We ran r²SCAN+rVV10//rev-vdW-DF2 on CH3CHCHC(CH3)O(ads) → CH3CCHC(CH3)O(ads) + H(ads) on Al-terminated RuAl(100) (remark: the same calculation in rev-vdW-DF2 missed its lab check) and found that its intrinsic activation energy of the surface step, from the adsorbed reactant is 1.45 eV and its energy of the activated complex relative to the reactant in the gas phase is -1.24 eV.

When Ti(NH2)(HI)* dissociation into Ti(NH2)* and HI* on the N/Ti-terminated TiN(100) surface is calculated with r²SCAN+rVV10//rev-vdW-DF2 (remark: the same calculation in rev-vdW-DF2 missed its lab check; the top lies below the separated reactants or products), the intrinsic activation energy of the surface step, from the adsorbed reactant is 0.48 eV.

When the dissociation of adsorbed CH2CHCHCH2 into adsorbed CH2CHCHCH and H on Ru(0001) is calculated with r²SCAN+rVV10//rev-vdW-DF2 (remark: the same calculation in rev-vdW-DF2 missed its lab check), the intrinsic activation energy of the surface step, from the adsorbed reactant is 0.34 eV and the energy of the activated complex relative to the reactant in the gas phase is -2.56 eV.

When *CH2CHCHC → *CHCHCHC + *H on C54-TiSi2(111) (Si-terminated) is calculated with r²SCAN+rVV10//rev-vdW-DF2 (remark: the same calculation in rev-vdW-DF2 missed its lab check; the surface itself rearranges), the intrinsic activation energy of the surface step, from the adsorbed reactant is 0.88 eV.

We ran rev-vdW-DF2 on the ligand-dissociation step Mo((CH3)3CN)* ⟶ Mo* + (CH3)3CN* at the Mo(110) surface (remark: this method missed its lab check; a bond is so stretched that an adsorbate may be little more than its pieces; a ligand is bound by another atom than usual; the saddle has no imaginary mode on a rigid slab; the barrier may be far too high, as the path may not begin at the reactant's lowest pose) and found that its intrinsic activation energy of the surface step, from the adsorbed reactant is 0.59 eV.

We ran RPBE//rev-vdW-DF2 on the reaction SiH2I2* → SiHI2* + H* on Si-terminated hexagonal MoSi2(10-11) (remark: the saddle is mainly another motion than the bond's breaking; further bonds break past the saddle; the reactant is unbound in this method, so this means little) and found that its intrinsic activation energy of the surface step, from the adsorbed reactant is 0.31 eV.

When H–I bond cleavage in adsorbed HI, leaving H* and I*, on IrAl(110) with mixed Al/Ir termination is calculated with optB88-vdW//rev-vdW-DF2 (remark: the same calculation in rev-vdW-DF2 missed its lab check; the saddle is mainly another motion than the bond's breaking), the intrinsic activation energy of the surface step, from the adsorbed reactant is 0.01 eV and the energy of the activated complex relative to the reactant in the gas phase is -0.57 eV.

We ran optB88-vdW//rev-vdW-DF2 on the reaction CHOH* → HCO* + H* on Si-terminated NiSi2(111) (remark: the same calculation in rev-vdW-DF2 missed its lab check) and found that its intrinsic activation energy of the surface step, from the adsorbed reactant is 0.42 eV.

When the dissociation of adsorbed SiH2F into adsorbed SiHF and H on Ir(111) is calculated with optB88-vdW//rev-vdW-DF2 (remark: the same calculation in rev-vdW-DF2 missed its lab check; the saddle is mainly another motion than the bond's breaking), the intrinsic activation energy of the surface step, from the adsorbed reactant is 0.01 eV.

When CHCHCH* dissociation into C2H2* and CH* on the Al/Ni-terminated NiAl(110) surface is calculated with optB88-vdW//rev-vdW-DF2 (remark: the same calculation in rev-vdW-DF2 missed its lab check), the intrinsic activation energy of the surface step, from the adsorbed reactant is 1.05 eV.

When the dissociation of adsorbed H2O into adsorbed OH and H on Ni(111) is calculated with rev-vdW-DF2 (remark: this method missed its lab check), the intrinsic activation energy of the surface step, from the adsorbed reactant is 0.92 eV and the energy of the activated complex relative to the reactant in the gas phase is 0.48 eV.

We ran optB88-vdW//rev-vdW-DF2 on the elementary step CH3Cl* → CH3* + Cl* at the Al/Sc-terminated (111) surface of Al3Sc (remark: the same calculation in rev-vdW-DF2 missed its lab check) and found that its intrinsic activation energy of the surface step, from the adsorbed reactant is 0.52 eV and its energy of the activated complex relative to the reactant in the gas phase is -0.12 eV.

When the reaction Al(iPr-amd)I2* → AlI2* + iPr-amd* on Al/Co-terminated CoAl(110) (iPr-amd: N,N'-diisopropylacetamidinate) is calculated with optB88-vdW//rev-vdW-DF2 (remark: the same calculation in rev-vdW-DF2 missed its lab check; an adsorbate has partly split; only an estimate, as no saddle converged; further bonds break past the saddle), the intrinsic activation energy of the surface step, from the adsorbed reactant is 3.54 eV.

When Ta(C2H5)I4(ads) → TaI4(ads) + C2H5(ads) on Al3Ta(110) with Al termination is calculated with rev-vdW-DF2 (remark: this method missed its lab check), the intrinsic activation energy of the surface step, from the adsorbed reactant is 0.29 eV.

When the elementary step SiBr3CH3* + * → SiBr3* + CH3* on W(110) is calculated with RPBE//rev-vdW-DF2 (remark: the path may rise further; only an estimate, as no saddle converged; further bonds break past the saddle; the reactant is unbound in this method, so this means little; the top lies below the separated reactants or products), the intrinsic activation energy of the surface step, from the adsorbed reactant is -0.03 eV.

We ran r²SCAN+rVV10//rev-vdW-DF2 on scission of CH3OH* into CH3O* and H* on γ-TiAl(110) terminated by Al (remark: the same calculation in rev-vdW-DF2 missed its lab check; the slab's lower magnetic state isn't used) and found that its intrinsic activation energy of the surface step, from the adsorbed reactant is 0.42 eV and its energy of the activated complex relative to the reactant in the gas phase is -0.39 eV.

We ran r²SCAN+rVV10//rev-vdW-DF2 on the reaction CH3OH* → CH3O* + H* on Ni/Si-terminated NiSi(010) (axes b < a < c) (remark: the same calculation in rev-vdW-DF2 missed its lab check) and found that its intrinsic activation energy of the surface step, from the adsorbed reactant is 0.13 eV and its energy of the activated complex relative to the reactant in the gas phase is -0.92 eV.

When the reaction Rh(acac)(cod)* → Rh(cyclo[CH2CH2CHCHCH2CHCHCH])(acac)* + H* on Rh(111) precovered with 1.3 acac per nm² (1.57 nm² cell, acac: acetylacetonate, cod: 1,5-cyclooctadiene) is calculated with rev-vdW-DF2 (remark: this method missed its lab check on clean surfaces' barriers), the intrinsic activation energy of the surface step, from the adsorbed reactant is 0.80 eV and the change in transition-state energy from the clean surface, with both energies relative to the gas is 0.38 eV.

We ran RPBE//rev-vdW-DF2 on SiCl4(ads) → SiCl3(ads) + Cl(ads) on Si-terminated Mo3Si(110) (remark: DFT didn't follow the whole path; the reactant is unbound in this method, so this means little) and found that its intrinsic activation energy of the surface step, from the adsorbed reactant is 0.62 eV.

We ran RPBE//rev-vdW-DF2 on SiClI(ads) → SiCl(ads) + I(ads) on Si-terminated NbSi2(10-12) (remark: the saddle has no imaginary mode on a rigid slab; the surface itself rearranges) and found that its intrinsic activation energy of the surface step, from the adsorbed reactant is 0.09 eV.

When MoO2(NH2)Cl2* → MoO2(NH)Cl2* + H* on the Mo/N-terminated β-Mo2N(001) surface is calculated with optB88-vdW//rev-vdW-DF2 (remark: the same calculation in rev-vdW-DF2 missed its lab check), the intrinsic activation energy of the surface step, from the adsorbed reactant is 1.65 eV.

When CH3CH(ads) → CH3(ads) + CH(ads) on Si-terminated t-WSi2(112) is calculated with rev-vdW-DF2 (remark: this method missed its lab check; the surface itself rearranges), the intrinsic activation energy of the surface step, from the adsorbed reactant is 1.84 eV.

When CH3OH* → CH2OH* + H* on the N-terminated ε-TaN(10-11) surface is calculated with RPBE//rev-vdW-DF2, the intrinsic activation energy of the surface step, from the adsorbed reactant is 0.99 eV and the energy of the activated complex relative to the reactant in the gas phase is 0.13 eV.

We ran RPBE//rev-vdW-DF2 on the reaction CH2C* → CHC* + H* on Co(0001) and found that its intrinsic activation energy of the surface step, from the adsorbed reactant is 0.85 eV.